Simulation summary

Crystal, Symmetry, System, Theory, Mean transverse strain [%]
CoNi2InSb, P-6m2, uniaxial strain ε = +1.5% along [1-100], r²SCAN, -0.532
TaNbSi3C5, P3m1, -1% uniaxial strain along [1-100], r²SCAN, 0.213
CuCNS, P6_3mc, uniaxial strain ε = -1.6% along [1-100], PBEsol, 0.504
V3Mo2, R-3m, -3% uniaxial strain along [11-20], r²SCAN, 1.175
MgPbSSe, R3m, uniaxial strain ε = -1.2% along [0001], PBEsol, 0.408
Ti4ZnRh, P4/nmm, uniaxial strain ε = -1.5% along [110], r²SCAN, 0.565
In5GaTe8, I-4, uniaxial strain ε = -1.5% along [001], r²SCAN, 0.461
Mg2InSbO6, R3, +2% uniaxial strain along [0001], HSE06, -0.466
stannite Cu2CdGeSe4, I-42m, uniaxial strain ε = +1.2% along [110], r²SCAN, -0.395
α-MoB2, P6/mmm, +1% uniaxial strain along [1-100], r²SCAN, -0.293
Zr4Ru2NiGa, R-3m, uniaxial strain ε = +1.6% along [0001], r²SCAN, -0.599
MgHg5SeTe5, P3m1, -1.5% uniaxial strain along [1-100], r²SCAN, 0.538
TiPt8, I4/mmm, uniaxial strain ε = -2% along [110], r²SCAN, 0.802
MgHf3N4, I4/mmm, uniaxial strain ε = +2.25% along [001], r²SCAN, -0.357
La2Ni3ZnSb4, P-4m2, +0.5% uniaxial strain along [110], PBEsol, -0.183
TiWAlC, P-6m2, -1% uniaxial strain along [1-100], r²SCAN, 0.243
FeCo8, I4/mmm, uniaxial strain ε = -2% along [110], PBEsol, 0.791
CdIn2SiO6, R3, uniaxial strain ε = +4.5% along [0001], r²SCAN, -0.925
ScAg2O4, I41/a, -0.75% uniaxial strain along [001], r²SCAN, 0.230
Hf2Ni3CuGa2, P3m1, uniaxial strain ε = -0.75% along [0001], r²SCAN, 0.182
ScTa6Nb2, P-3m1, uniaxial strain ε = -1% along [11-20], r²SCAN, 0.387
Y5Cu4Ga, P4/mmm, uniaxial strain ε = +2.4% along [001], r²SCAN, -0.633
alpha-Co, P6_3/mmc, uniaxial strain ε = -2.4% along [1-100], PBEsol, 0.753
TaNb2MoS8, P-6m2, uniaxial strain ε = +3% along [1-100], r2SCAN+D3(BJ), -0.609
MgCd5ZnTe7, R3m, uniaxial strain ε = +1% along [11-20], r²SCAN, -0.334
CaAg2GeS4, I-42m, -1% uniaxial strain along [001], HSE06, 0.246
paraelectric BaAl2O4, -, uniaxial strain ε = -1.2% along [0001], HSE06, 0.279
Sc4Fe, I4/m, -1.5% uniaxial strain along [001], r²SCAN, 0.416
Cd4SSe2Te, P-4m2, +1% uniaxial strain along [001], HSE06, -0.404
GdSn3, P4/mmm, uniaxial strain ε = -0.5% along [110], PBEsol, 0.165
La2Co4InGa3, P-4m2, -0.5% uniaxial strain along [001], r²SCAN, 0.187
Sc4IrNi2Zn, R-3m, -1% uniaxial strain along [1-100], r²SCAN, 0.314